Simulation summary

Tb6Y4CoAl3 in P6_3/mmc was studied in PBE, where its formation enthalpy equals -0.25 eV atom⁻¹.
diamond (carbon) (+1.5% biaxial strain in the (111) plane, other dimensions held) was studied in PBE+D4, where its energy difference ΔE with respect to the unstrained lattice equals 9.690 meV per atom and its ⟨σ∥⟩ (tension positive) equals 17.68 GPa.
Within rVV10, a freestanding sheet of MoSnS4 is found to have a D(E) averaged from about 0.2 eV below to about 0.2 eV above EF of 0.387 states/eV per atom.
Within PBE, PtNi2Cu in P-6m2 is found to have a D(E) averaged from about 0.2 eV below to about 0.2 eV above EF of 1.419 states/eV per atom, a mean Fermi velocity ⟨vF⟩ of 2.461 10⁵ m/s, a spin polarisation near the Fermi level of -68.70 %, a max. atomic spin moment ms of 0.590 μB, a Drude plasma energy ħω_p averaged over directions of 5.741 eV and an intraband plasma energy for polarisation parallel to the basal plane of 6.219 eV.